{"compound": "HfAgCuIn", "space_group": "F4̄3m", "system": "(110) surface, film thickness 9.2 Å", "method": "optB88-vdW", "remark": "doubtful: it includes the strain energy of another functional's geometry", "surface energy [J/m2]": 1.32}
{"compound": "NaMnBi", "space_group": "P4/nmm", "system": "Sn substituting for Bi, 1 in 8", "method": "HSE06", "remark": "doubtful: it includes the strain energy of another functional's geometry", "substitution energy [eV]": 1.30}